Computed values

transition-state theory on rev-vdW-DF2//r²SCAN+rVV10 predicts that the reaction O-H* + HfI4 → O-HfI3* + HI at a full inhibitor layer of butanethiol (bound by BuSH + OH* → C4H9S* + H2O; 3.3 per nm²), less one molecule per cell, on amorphous HfO2 film surface with an areal OH density of 6.7/nm² (1.19 nm² cell, gas at 10 Pa) (remark: not checked against measurements; an unconfirmed saddle; one patch of a glass that a learned potential made; with estimated vibrations) has an Arrhenius activation energy Ea with the adsorbed state as initial state, T = 250 °C of 0.67 eV, a log10[k(250 °C)/s⁻¹] for the adsorbed precursor state reacting of 6.6, a log10 kr (reverse reaction, kr in s⁻¹) at 250 °C of 11.1 and a log10 of the fraction of impinging molecules that react at 250 °C of -0.1.
B2GP-PLYP-D3(BJ)//ωB97X-D3(BJ) gives the reaction In(OSiH3)(g) + e⁻ → In⁺(g) + SiH3O(g) + 2e⁻ (remark: not checked against measurements) an Eth (thermochemical, 0 K) of 10.27 eV.
r²SCAN predicts that an O atom (bonded to 2 In and 1 Ga; 3.73 Å from the defect) at interstitial H (charge -1; as a hydroxyl; nearest metals Ga at 2.4 Å, In at 2.6 Å, In at 2.7 Å, In at 2.8 Å and In at 3.2 Å) in non-crystalline In–Ga–Zn oxide with [In]:[Ga]:[Zn] = 4:1:1 (remark: such values missed their lab check; a learned potential made the glass; metals trap two of the electrons, and in HSE06 such forms are almost never as stable as charge +1; includes a lasting rearrangement of the glass) has a ¹⁷O quadrupole coupling constant (C_Q) of 5.81 MHz and a quadrupole asymmetry parameter η of 0.46.
a collision-limit estimate on CCSD(T)//PBE0-D3(BJ) predicts that the gas-phase reaction HfCl3(OPh) → HfCl3 + OPh (remark: not checked against measurements) has an upper limit of log10 k∞ (k∞ in s⁻¹) at 200 °C of -31.3, an upper limit of log10 k∞ (k∞ in s⁻¹) at 300 °C of -22.6 and an upper limit of log10 k∞ (k∞ in s⁻¹) at 400 °C of -16.5.
ωB97M-V//ωB97X-D3(BJ) predicts that the loss of Cl⁻ from CF2Cl2 on gas-phase electron attachment to leave neutral CF2Cl (remark: not checked against measurements) has an Eth (thermochemical, 0 K) of -0.07 eV.
ωB97X-D3(BJ) predicts that gaseous RhCp(C2H4)2 (name: (cyclopentadienyl)bis(ethylene)rhodium) has a net atomic charge of rhodium in the Hirshfeld scheme of 0.37 e, a net Hirshfeld charge on the C₅H₅ ligand of -0.10 e and a Hirshfeld charge on each ethylene ligand of -0.13 e.
rev-vdW-DF2 gives the CH2CHCHCCH2 adsorbate on a Ni/Si-terminated NiSi(010) slab (bulk axes b < a < c) a ZPE change on adsorption of 0.08 eV, an adsorbate net charge from Bader charge analysis of -1.80 e, an adsorbate-induced work function change, one adsorbate per 1.16 nm² of -0.64 eV and an ω_max of the adsorbate (harmonic) of 3072 cm^-1.
r²SCAN+rVV10 predicts that a cluster of 2 Ir atoms on α-cristobalite SiO2(101) with 4.9 surface F per nm² (lowest form found, unreacted with the surface) (remark: this method missed its lab check; an atom lies within the surface; rests on an intact structure that is metastable against reacting with the surface) has an average adatom–adatom binding energy per atom of the cluster, isolated-adatom reference (positive = attractive) of 1.67 eV and a reaction energy for cluster(N) → cluster(N−1) + isolated adatom, all adsorbed of 3.33 eV.
r²SCAN predicts that delta-ZrH2 (r2SCAN structure) (remark: the lattice has imaginary phonons at 295 K in one or more functionals) has a mean Fermi velocity vF of 2.90 ×10⁵ m/s.
r²SCAN+rVV10 predicts that initially bare Ge(100), with buckled dimers (p(2×2)), after adsorbing 4.7 HCl per nm² (1.28 nm² cell) (remark: a rebuilt layer, which a real surface needn't reach) has a q_Ge from Bader analysis before modification, averaged over surface Ge that will bond to 1 added Cl of 0.08 e, a ⟨q_Bader⟩ after modification, surface Ge coordinated by 1 added Cl of 0.49 e, a mean d(Ge–Ge) of intact back bonds, pre-modification, surface Ge receiving 1 added Cl of 2.509 Å and a mean d(Ge–Ge) of intact back bonds, post-modification, surface Ge with 1 added Cl of 2.471 Å.
r²SCAN predicts that a Cd-for-Si substitution (Cd_Si) in 4H-SiC (space group P6_3mc) (on the 2b site with 4 C neighbours at a mean 1.89 Å) has a Bader charge of the Cd atom in charge state 0 of 0.78 e, a Bader charge of the Cd atom in charge state -1 of 0.75 e and a Bader charge of the Cd atom in charge state -2 of 0.73 e.
optB88-vdW//r²SCAN+rVV10 gives the reaction MoOCl4 → MoOCl4* (between the inhibitors) at a full inhibitor layer of butanal (bound by butanal → C4H7O* + ½ H2; 5.9 per nm²), less one molecule per cell, on bare Mo(110) (1.54 nm² cell) (remark: not checked against measurements; other bonds change too) a ΔEr for forming the adsorbed products from the non-interacting reactants of -1.89 eV.
r²SCAN on r²SCAN+rVV10 geometries gives a surface Ti atom (bonded to 6 O; 1.5 Å below the adsorbate-free surface's top heavy atom) beside the adsorbed product of the step O-H* + TiCl4 → O-TiCl3* + HCl on hydroxylated anatase TiO2(001) slab with 4.7 terminally bound OH per nm² of surface (coverage 0.78 per nm²) (remark: the real surface's full reconstruction is left out; the product may have lower forms; less sure, as electrons probably drifted into a level that the hole pulls down) a Bader charge on Ti in the core-hole state, including the charge of the hole of 2.10 e.
HSE06 on r²SCAN geometries predicts that a Zn atom (bonded to 4 O; 2.64 Å from the defect) at interstitial H (charge -1; as H on metal; nearest metals Zn at 1.6 Å, In at 2.1 Å, Zn at 2.6 Å, Zn at 3.2 Å and Zn at 3.2 Å) in amorphous In-Zn oxide (In:Zn = 1:5) (remark: such values missed their lab check; a learned potential made the glass; usually not the lowest form at this charge) has a C_Q(⁶⁷Zn) of 18.8 MHz.
PBEsol predicts that TiO2 in the rutile structure ((110) film clamped to the lattice of MoO2, space group Imma, the ideal rutile cell's axes a ≤ b) (remark: not checked against measurements) has a unit-cell edge length a of 4.746 Å, a cell length b of 4.746 Å, a unit cell parameter c of 2.773 Å, a V/f.u. of 31.21 Å³ and a maximum deviation of the cell angles from 90° of 2.4 degrees.
HSE06 on r²SCAN geometries predicts that an O atom (bonded to 2 In and 2 Ga; 3.33 Å from the defect) at interstitial H (charge -1; as H on metal; nearest metals In at 1.8 Å, Zn at 1.9 Å, Ga at 2.7 Å, In at 2.9 Å and In at 3.3 Å) in non-crystalline In–Ga–Zn oxide with [In]:[Ga]:[Zn] = 3:1:1 (remark: such values missed their lab check; a learned potential made the glass; usually not the lowest form at this charge; the sign means little, as η is near 1) has a ¹⁷O quadrupole coupling constant (C_Q) of -1.61 MHz.
transition-state theory on optB88-vdW//r²SCAN+rVV10 predicts that the reaction Hf(OtBu)4 → C16H35HfO4* + H* (by C-H scission; Hf(OtBu)4 = tetrakis(tert-butoxo)hafnium) at a full inhibitor layer of butanal (bound by butanal → C4H7O* + ½ H2; 4.0 per nm²) on bare W(110) (1.48 nm² cell, gas at 10 Pa) (remark: not checked against measurements; assumes that the H is carried off; with estimated vibrations) has a log10 of the net rate per site in s⁻¹ at 150 °C, ignoring competing reactions of -25.5, a log10 of the net rate per site in s⁻¹ at 250 °C, ignoring competing reactions of -22.1 and a log10 of the net rate per site in s⁻¹ at 350 °C, ignoring competing reactions of -19.7.
r²SCAN gives F on O's site in amorphous InGaZnO4 of low density (4.75 g/cm³) (charge +1, as a fluoride ion, with F bonded to Ga at 1.90 Å, In at 2.15 Å) (remark: a learned potential made the glass) a highest harmonic LVM wavenumber of the defect in a rigid host of 446 cm^-1 and a net atomic charge of that F from Bader analysis of -0.78 e.
r²SCAN predicts that a Zr-for-Ga substitution (Zr_Ga) in zincblende GaP (space group F-43m) (charge +1) has a Zr off-site displacement Δr of 0.00 Å.
r²SCAN predicts that an In atom (bonded to 6 O; 2.24 Å from the defect) at an O vacancy (charge +2; the missing O was bonded to 3 In and 1 Zn; nearest metals In at 2.1 Å, In at 2.2 Å, Zn at 2.4 Å, In at 2.8 Å and Zn at 3.5 Å) in non-crystalline In–Ga–Zn oxide with [In]:[Ga]:[Zn] = 1:1:2 (remark: not checked against measurements; a learned potential made the glass; includes a lasting rearrangement of the glass; without the cell's charged background, about 0.2 eV higher per unit of positive charge; with the core hole its sign may differ) has an initial-state indium 1s core-electron binding energy minus its mean value in the film without defects of -0.17 eV and a ΔEB(In 1s, initial state) with respect to the same site in the defect-free cell of -0.40 eV.
r²SCAN gives interstitial H at the coincidence interface of Si-terminated CoSi2(111) with N-terminated wurtzite AlN(000-1) (one solute atom per 1.10 nm², matched at 9:13 surface cells, rotated by 13.9°, AlN strained by 0.7% and 0.7%) (remark: not checked against measurements; an idealized interface, with no sites tried inside the AlN) an E_seg at the most stable site, relative to a bulk CoSi2 interstitial site (negative = bound) of -1.24 eV.
r²SCAN gives polar orthorhombic (Pca21) ZrO2 with Si on 6.25% of the cation sites ((111) film at -2% biaxial strain, one quasi-random Zr30Si2O64 cell) (remark: not checked against measurements; the polar phase is strongly distorted) an orientationally averaged ε∞ of 4.89.
transition-state theory on r²SCAN+rVV10 (no better than guessing on published processes) gives the initial uptake of bis(cyclopentadienyl)dihydridomolybdenum with no inhibitor on bare Mo(110) versus hydroxylated monoclinic ZrO2(-111), with 4.5 bridging OH per nm² (precursor at 10 Pa) (remark: this method missed its lab check on sticking probabilities; first steps on ideal surfaces, not a film's selectivity; this approach missed its lab check on selectivity; uptake on Mo(110) may be too high) a base-10 logarithm of the uptake rate on Mo(110) relative to ZrO2 at 150 °C of 11.1, a base-10 logarithm of the uptake rate on Mo(110) relative to ZrO2 at 250 °C of 9.9 and a base-10 logarithm of the uptake rate on Mo(110) relative to ZrO2 at 350 °C of 9.1.
r²SCAN predicts that Cl at the grain boundary of a Σ5 (001) twist bicrystal of fcc Cu (substituting for Cu, 3.13 solute atoms per nm²) (remark: the solute changed the boundary's structure) has a closest Cl-Cu approach of 2.31 Å, a Bader-analysis charge state of the chlorine solute (negative = electrons gained) of -0.61 e and an expansion normal to the boundary relative to the clean boundary of 0.15 Å.
r²SCAN+rVV10 predicts that polar orthorhombic Hf0.5Zr0.5O2 with Ge substituting for 18.8% of the cations (stress-free, one quasi-random Hf13Zr13Ge6O64 cell) (remark: the polar phase is strongly distorted; the cell is held, and may deform if free) has an average low-frequency dielectric constant at constant strain of 30.9, an ε11^S (static, a = long axis) of 19.9, an εb at fixed strain (static) of 36.6 and a static relative permittivity εr along the polar c-axis at constant strain of 36.1.
HSE06 gives AgCd (space group Pm-3m) (remark: not checked against measurements; the lattice has imaginary phonons at 295 K in one or more functionals) a ρ₀ × λ, isotropic constant electron mean free path of 9.17 ×10⁻¹⁶ Ω m².
ωB97M-V//ωB97X-D3(BJ) predicts that the gas-phase dissociation AlMe2(tBu)⁺ → AlMe2⁺ + tBu (remark: not checked against measurements) has a dissociation energy at 0 K of 1.39 eV.
scalar-relativistic r²SCAN gives an isolated neutral In–In atom pair (lowest electronic state found) an energy of the second-lowest electron configuration found relative to the lowest at r = 0.5 Å of 0.80 eV, an energy of the second-lowest electron configuration found relative to the lowest at r = 1.1 Å of 0.02 eV, an energy of the second-lowest electron configuration found relative to the lowest at r = 1.2 Å of 0.17 eV, an energy of the second-lowest electron configuration found relative to the lowest at r = 1.3 Å of 0.52 eV, an energy of the second-lowest electron configuration found relative to the lowest at r = 1.4 Å of 0.97 eV and an energy of the second-lowest electron configuration found relative to the lowest at r = 1.8 Å of 0.96 eV.
r²SCAN gives Pca2₁ Hf0.5Zr0.5O2 with 6.25% Lu on cation sites, compensated by vacancies on 1.56% of O sites ((001) film at -2% biaxial strain, one quasi-random Hf15Zr15Lu2O63 cell, single domain, axis 1 the long one and 3 along the polarization as counted from fluorite) (remark: not checked against measurements) an effective piezoelectric coefficient d33,f of a clamped film along the film normal of -1.43 pm/V.
LDA gives Pca2₁ Hf0.5Zr0.5O2 with 6.25% Al on cation sites, compensated by vacancies on 1.56% of O sites ((111) film at -1% biaxial strain, one quasi-random Hf15Zr15Al2O63 cell, uniform polarization reversal with oxygen crossing the cation planes, through Pbcm) (remark: the same calculation in r2SCAN+rVV10 missed its lab check; real films switch at far lower fields) an intrinsic coercive field from max. dE/dP along the path, forward switching of 18.2 MV/cm and an intrinsic coercive field from the maximum slope of the switching path, backward of 15.8 MV/cm.
PBEsol ΔSCF on r²SCAN+rVV10 geometries gives a surface Al atom (bonded to 3 O, and to C of the adsorbate; 0.4 Å above the adsorbate-free surface's top heavy atom) beside intact adsorbed ZrCp(NMe2)3 on bare α-Al2O3(0001) (coverage 0.73 per nm²) (remark: its lab check passed, but had no case like this; partly dissociated, with a bond stretched by over 18%; at best metastable, as a reacted form is lower) an Al 2p3/2 core-level shift with respect to the substrate line of -0.32 eV.
ωB97M-V//r²SCAN+rVV10 predicts that the reaction Si-H* + SiH3Cl → Si-Cl* + SiH4 on Si(110), with one H on each top Si atom (1.25 nm² cell) (remark: r2SCAN+rVV10 missed its lab check on barriers) has an activation energy Ea referenced to the adsorbed state of 2.04 eV and an apparent activation energy relative to the separated reactants of 1.77 eV.